Task: estimate the r²SCAN result for monoclinic intermetallic VRu (P2/m).
Answer: DOS at the Fermi level 0.48 per eV per atom

Q: What does r²SCAN give for Al2SbO6 (P42/mnm)?
A: The magnitude of the Sb quadrupole coupling constant is 55.8 MHz and the highest nuclear quadrupole resonance frequency of antimony is 16.1 MHz.

Task: estimate the r²SCAN result for tetragonal intermetallic FeIrPd (P4/nmm).
Answer: EFG V_zz (Fe) 1.95 ×10²¹ V/m², η_Q(Fe) 0.57, EFG V_zz (Pd) 2.53 ×10²¹ V/m², η_Q(Pd) 0.18, magnitude of the Pd quadrupole coupling constant 40.4 MHz and highest nuclear quadrupole resonance frequency of palladium 12.0 MHz

Q: What does r²SCAN give for V2Rh9Ir (P4/mmm)?
A: The plasma frequency is 4.81 eV, the rms Fermi velocity ⟨v_F²⟩^(1/2) is 3.47 ×10⁵ m/s, the ρ·λ is 8.45 ×10⁻¹⁶ Ω m², the lowest plasma frequency ω_p is 4.12 eV, the ħω_p (max) is 5.11 eV and the best-axis ρλ is 7.51 ×10⁻¹⁶ Ω m².

Q: What does r²SCAN give for K2CuH2F8 (P21/c)?
A: The elastic modulus c11 is 39.7 GPa, the elastic modulus c12 is 17.2 GPa, the elastic modulus c13 is 13.4 GPa, the elastic modulus c22 is 39.8 GPa, the elastic modulus c23 is 8.7 GPa and the elastic modulus c33 is 23.8 GPa.

Q: What does r²SCAN give for La2Fe2Al (Cmmm)?
A: The per-atom electron population of the occupied La(5d) states is 2.4, the centre of gravity of the occupied La 5d states with respect to the Fermi energy is -1.85 eV, the per-atom electron population of the occupied La(4f) states is 0.2, the centre of gravity of the occupied La 4f states with respect to the Fermi energy is -1.14 eV, the per-atom electron population of the occupied Fe(3d) states is 6.7 and the centre of gravity of the occupied Fe 3d states with respect to the Fermi energy is -2.25 eV.

Q: What does r²SCAN give for orthorhombic intermetallic Hf5CrRu4 (Pmma)?
A: The DOS at E_F with SOC is 0.27 per eV per atom and the atomization energy per atom with SOC is 6.47 eV per atom.

Q: What does r²SCAN shifted to the HSE06 gap give for CaRh2O4 (Fd-3m)?
A: The E_onset (direct absorption, α = 10/μm) is 3.58 eV, the linear absorption coefficient (direct transitions, 589 nm) is 0.00 per μm and the maximum theoretical PV efficiency for a 0.5-micrometer-thick absorber (direct absorption only) is 1.6 %.